Formula; Case; Functional; Remark; Ground-state partial charge on Rh from Bader analysis [e]; Atoms-in-molecules (AIM) charge on Rh with the core vacancy present and its charge counted [e]
pristine Rh(111); "surface Rh atom (bonded to 9 Rh, and to Al of the adsorbate; level with the adsorbate-free surface's top heavy atom) beside reacted AlCl3 (split into AlCl2 (on Rh) and Cl (on Rh)), surface coverage 1.01 nm⁻²"; r2SCAN on r2SCAN+rVV10 geometries; other products may be lower; -0.54; -0.57